First-principles data

Crystal & Symmetry & Case & Method & Remark & Substitutional energy [eV] \\
\hline
face-centered cubic Sr & - & substitutional Ca impurity (CaSr), 1 in 27 & PBEsol & doubtful & 0.04 \\
thenardite (Na2SO4) & Fddd & Cl substituting for O, 1 in 16 & PW91 & doubtful: it includes the strain energy of another functional's geometry & 2.96 \\
CuGaTe2 & R-3m & Ag substituting for Cu, 1 in 7 & PBE & - & -0.06 \\
GaIrLi₂ & F-43m & Ga-site Zn (ZnGa), 1 in 8 & PBEsol & - & 0.92 \\